[rev-vdW-DF2//r²SCAN+rVV10] clean (100)-oriented TiN surface, inhibitor layer of pinacolborane (bound by HBpin → HBpin*), 1.78 nm² supercell (remark: r2SCAN+rVV10 missed its lab check on layers' densities and losses; its electronic state is in doubt): saturated surface coverage, with filling stopped when sites run out or the energy gain per further molecule is more than 0.5 eV below that of the first = 2.2 molecules per nm²
[HSE06-D3(BJ)//r²SCAN+rVV10] hydroxylated m-HfO2(-111) (2.3 terminal OH/nm², 2.3 bridging OH/nm²), tetrakis(dimethylamido)hafnium adsorbed on a full inhibitor layer of aniline (bound by aniline + OH* → C6H6N* + H2O; 4.6 per nm²), 1.31 nm² supercell (remark: not checked against measurements): molecular adsorption energy (negative if bound) = -0.70 eV
[transition-state theory on rev-vdW-DF2//r²SCAN+rVV10] bare Cu(111), reaction HfCp(NMe2)3 → C11H22HfN3* + H* (by C-H scission; HfCp(NMe2)3 = (cyclopentadienyl)tris(dimethylamido)hafnium) at a full inhibitor layer of butyltrihydroxysilane (bound by Si(nBu)(OH)3 → SiC4H11O3* + ½ H2; 5.4 per nm²), 1.48 nm² cell, gas at 10 Pa (remark: not checked against measurements; a surface atom is drawn up, over an unknown barrier; from a constrained structure, not a true saddle; the final products' energy is unknown; the reference layer relaxed to a lower form; with estimated vibrations): log10 of the net rate per site in s⁻¹ at 150 °C, ignoring competing reactions = -41.5, log10 of the net rate per site in s⁻¹ at 250 °C, ignoring competing reactions = -34.1, log10 of the net rate per site in s⁻¹ at 350 °C, ignoring competing reactions = -29.0
[transition-state theory on rev-vdW-DF2//r²SCAN+rVV10] bare W(110) surface, reaction Si2Cl6 → Si(SiCl3)Cl2* + Cl* at a full inhibitor layer of butanethiol (bound by BuSH → C4H9S* + ½ H2; 6.1 per nm²), 1.48 nm² supercell, gas pressure 10 Pa (remark: not checked against measurements; from a constrained structure, not a true saddle; the final products' energy is unknown; the inhibitors move aside, over an unknown barrier; with estimated vibrations): log10 of the net rate per site in s⁻¹ at 250 °C, ignoring competing reactions = -29.1, log10 of the net rate per site in s⁻¹ at 400 °C, ignoring competing reactions = -22.8, log10 of the net rate per site in s⁻¹ at 550 °C, ignoring competing reactions = -18.7
[optB88-vdW//r²SCAN+rVV10] non-crystalline SiO2 with 4.1 surface OH groups per square nanometer, reaction C10H23Si* + H2O → C10H24OSi + H* at a full inhibitor layer of (dimethylamino)dimethyl(octyl)silane (bound by SiMe2(nOct)(NMe2) + H* → SiC10H23* + C2H7N; 2.8 per nm²), 1.45 nm² supercell (remark: r2SCAN+rVV10 missed its lab check on layers' densities and losses; one patch of a glass that a learned potential made; the reference surface relaxed to a lower form; the slab has a lower form): activation barrier from the adsorbed state = 1.13 eV, ΔE_TS (vs. separated reactants) = 0.72 eV, energy of the adsorbed products relative to the separated reactants = -0.27 eV, ΔE_rxn (separated reactants → separated products) = 1.53 eV, energy required to desorb the gaseous product = 1.80 eV
[rev-vdW-DF2//r²SCAN+rVV10] bare Ru(0001) surface, reaction Hf(MeCp)2Me2 → C14H19Hf* + H* (by C-H scission; Hf(MeCp)2Me2 = dimethylbis(methylcyclopentadienyl)hafnium) at a full inhibitor layer of aniline (bound by aniline → C6H6N* + ½ H2; 1.9 per nm²), less one molecule per cell,, 1.57 nm² supercell (remark: not checked against measurements): ΔE_TS (vs. separated reactants) = -1.21 eV, change in transition-state energy due to the inhibitor (inhibited − uninhibited, most favorable site on each) = 0.89 eV, energy of the adsorbed products relative to the separated reactants = -1.44 eV